Computed values

Q: What does MS2 give for CrRuGa in P3m1 (remark: doubtful: it includes the strain energy of another functional's geometry)?
A: The formation energy is -0.14 eV per atom.

Task: estimate the r2SCAN result for MoMnBr5 in C2/c.
Answer: volume 31.7 Å³ per atom

Task: estimate the PET-OMAD-S (machine-learned potential) result for RbAlAsH in P63mc.
Answer: volume 22.8 Å³ per atom

Q: What does PBEsol give for WMoS6 in P3m1?
A: The formation energy is -0.06 eV per atom.

Q: What does r2SCAN give for Sr2FeNbO6 in C2/m (remark: not the ground state)?
A: The volume is 12.5 Å³ per atom.

Task: estimate the PBE0 result for Hf4SnS3Se7 in P3m1 (uniaxial strain ε = -1.6% along [1-100]).
Answer: calculated smallest direct gap 2.474 eV

Q: What does GFN1-xTB (tight binding) give for Cu8Ru in I4/mmm?
A: The volume is 14.0 Å³ per atom.

Q: What does PBEsol give for LuAu3As2 in C2/m (P = 10 GPa)?
A: The change in volume is -8.714 %.